GGA-PBEsol gives TiSnS4 [P21/c] a Debye temperature from elastic constants of 368.1 K.
GGA-PBEsol predicts that HfTi2N2 [Immm] has a Debye temperature from elastic constants of 593.6 K.
PET-OMAD-S (machine-learned potential) gives BeMg2SeS2 [Cm] a Debye temperature from elastic constants of 327.4 K.
GGA-PBEsol predicts that Al3BP4 [Cm] has a Debye temperature from elastic constants of 598.1 K.
PET-OMat-S (machine-learned potential) predicts that Sr3MnNi2O9 [P-3m1] has a Debye temperature from elastic constants of 442.1 K.
SevenNet-0 (machine-learned potential) gives Zr3TaPt2Ge4 [Cm] a Debye temperature from elastic constants of 184.8 K.
GGA-PBEsol predicts that TiV5W6 [Immm] has a Debye temperature from elastic constants of 296.8 K.
GGA-PBEsol gives Ba5SnS6 [C2/m] a Debye temperature from elastic constants of 250.8 K.
GGA-PBEsol predicts that ordered Cs0.5Rb0.5ZnP [P-3m1] has a Debye temperature from elastic constants of 276.1 K.
GGA-PBEsol predicts that Ta3WMo [C2/m] has a Debye temperature from elastic constants of 289.4 K.
GGA-PBEsol gives Zr2MoN3 [C2/m] a Debye temperature from elastic constants of 685.5 K.
GGA-PBEsol gives MgAgO2 [Cmmm] a Debye temperature from elastic constants of 428.0 K.
GGA-PBEsol predicts that Ni2PtF8 [C2/m] (remark: not the ground state) has a Debye temperature from elastic constants of 336.9 K.
PET-OMAD-S (machine-learned potential) predicts that HfTaNbWSi2 [Cm] has a Debye temperature from elastic constants of 351.8 K.
GGA-PBEsol predicts that YInSe3 [R3c] has a Debye temperature from elastic constants of 188.0 K.
GGA-PBEsol predicts that VPdS2 [P-6m2] has a Debye temperature from elastic constants of 425.7 K.
Stillinger-Weber (force field) gives Hg4S2SeTe [Amm2] a Debye temperature from elastic constants of 169.9 K.
r²SCAN predicts that La2C2O [C2/c] has a Debye temperature from elastic constants of 283.9 K.
PET-OMat-S (machine-learned potential) gives La2CuPd5Al [Cm] a Debye temperature from elastic constants of 235.2 K.
GGA-PBEsol gives Y2GaTe [Cmcm] a Debye temperature from elastic constants of 295.8 K.
r²SCAN gives NbB4 [C2/m] a Debye temperature from elastic constants of 991.3 K.
GGA-PBEsol gives V3Ir5 [Amm2] a Debye temperature from elastic constants of 444.9 K.
r²SCAN gives MnP-type palladium monosilicide [Pnma] a Debye temperature from elastic constants of 413.6 K.
GGA-PBEsol gives Mn3Co2 [C2/c] a Debye temperature from elastic constants of 650.4 K.
PET-OMat-S+D3(BJ) (machine-learned potential) gives Ga5NPAs3 [Cm] a Debye temperature from elastic constants of 376.5 K.
MACE-MPA-0 (machine-learned potential) gives Co3PdFe [Cmcm] a Debye temperature from elastic constants of 359.4 K.
PET-OMAD-S+D3(BJ) (machine-learned potential) gives BaBiAgSSe2 [Cmcm] a Debye temperature from elastic constants of 219.1 K.
GGA-PBEsol gives Mg5Rh6Te [Cmmm] a Debye temperature from elastic constants of 424.8 K.
GGA-PBEsol gives SrSe3 [P-421m] a Debye temperature from elastic constants of 248.6 K.
GGA-PBEsol predicts that IrRh2In3 [Cmmm] has a Debye temperature from elastic constants of 302.9 K.
r²SCAN gives RuPd3Ni2 [P2/m] a Debye temperature from elastic constants of 384.1 K.
MACE-MPA-0 (machine-learned potential) predicts that Nb4Co5NiAl2 [Amm2] has a Debye temperature from elastic constants of 421.1 K.